DFT results

compound  case  method  remark  result
bare amorphous InGaZnO4  surface Zn atom (bonded to 3 O, and to N of the adsorbate; 1.6 Å below the adsorbate-free surface's top heavy atom) beside reacted Ti(NMe2)4 (split into C6H18N3Ti (on O and Zn) and C2H6N (on Ga)), coverage 0.86 per nm²  r2SCAN ΔSCF on r2SCAN+rVV10 geometries  its lab check passed, but had no case like this; one small patch, and a learned potential made the glass; other products may be lower  ΔBE(Zn 2p3/2) vs. the substrate peak -0.07 eV; initial-state contribution to the substrate-referenced zinc 2p3/2 binding-energy shift 0.04 eV; final-state contribution to the Zn 2p3/2 core-level shift relative to the substrate peak -0.11 eV
bare wurtzite ZnO(10-10)  surface Zn atom (bonded to 2 O, and to N of the adsorbate; 0.2 Å above the adsorbate-free surface's top heavy atom) beside the adsorbed product of the step Hf(NMe2)4 → Hf(NMe2)3* + NMe2*, coverage 0.75 per nm²  PBEsol ΔSCF on r2SCAN+rVV10 geometries  its lab check passed, but had no case like this; the product may have lower forms  ΔBE(Zn 2p3/2) vs. the substrate peak 0.35 eV
adsorbate-free Ge(100) with buckled Ge-Ge dimers in a p(2×2) arrangement  Zn atom (in C2H5Zn; bonded to C, and to Ge of the surface) of reacted ZnEt2 (split into C2H5Zn (on Ge) and C2H5 (on Ge)), adsorbate coverage of 0.78 per nm²  r2SCAN ΔSCF on r2SCAN+rVV10 geometries  not checked against measurements; other products may be lower  core-level Zn 2p3/2 binding-energy shift (relative to Zn bonded to 2 C in gaseous ZnEt2) -1.51 eV; initial-state part of the Zn 2p3/2 shift (relative to Zn bonded to 2 C in gaseous ZnEt2) 0.73 eV; final-state (screening) part of the Zn 2p3/2 shift (relative to Zn bonded to 2 C in gaseous ZnEt2) -2.24 eV
bare Mo(110)  Zn atom (bonded to 2 C, and to 4 Mo of the surface) of intact adsorbed ZnEt2, coverage 0.89 per nm²  RPBE ΔSCF on r2SCAN+rVV10 geometries  not checked against measurements; at best metastable, as a reacted form is lower  core-level Zn 2p3/2 binding-energy shift (relative to Zn bonded to 2 C in gaseous ZnEt2, after adding the adsorbate-free surface's work function) -2.64 eV
gaseous diisopropylzinc (Zn(iPr)2)  Zn atom (bonded to 2 C), free molecule  r2SCAN ΔSCF on r2SCAN+rVV10 geometries  its lab check passed, but lacked some of these elements  core-level Zn 2p3/2 binding-energy shift (relative to Zn bonded to 2 C in gaseous ZnMe2) -0.44 eV; initial-state part of the Zn 2p3/2 shift (relative to Zn bonded to 2 C in gaseous ZnMe2) -0.04 eV; final-state (screening) part of the Zn 2p3/2 shift (relative to Zn bonded to 2 C in gaseous ZnMe2) -0.40 eV